With r2SCAN+D3(BJ)-ATM, we obtain for rhombohedral Zn₂HfSnO₆ (R3) (remark: doubtful) a harmonic average of the effective mass of holes over crystal directions of 2.165 m0.